Calculated properties

PBEsol ΔSCF on r2SCAN+rVV10 geometries run on a-Al2O3 (7.2 OH/nm²), surface Al atom (bonded to 5 O, and to N of the adsorbate; 1.8 Å below the adsorbate-free surface's top heavy atom) beside intact adsorbed SiH(NMe2)3, adsorbed at a surface density of 0.90 × 10¹⁴ per cm² (remark: its lab check passed, but had no case like this; one small patch, and a learned potential made the glass; the surface is metastable, as it has a lower form; its calibration, in a metal, may not carry over) finished: Al 2p3/2 core-electron binding energy (CEBE) from the adsorbate-free substrate's vacuum level on a scale anchored to one measured line = 79.53 eV
RPBE ΔSCF on r2SCAN+rVV10 geometries run on clean RuAl(110), surface Al atom (bonded to 6 Ru and 2 Al, and to F of the adsorbate; level with the adsorbate-free surface's top heavy atom; one of 2 alike) beside reacted F2 (split into 2 × F (on Al and Ru)), adsorbed at a surface density of 1.00 × 10¹⁴ per cm² (remark: its lab check passed, but had no case like this; its calibration, in a metal, may not carry over; other products may be lower) finished: binding energy E_b of the aluminum 2p3/2 level with respect to the Fermi energy after calibration to one experimental line = 72.38 eV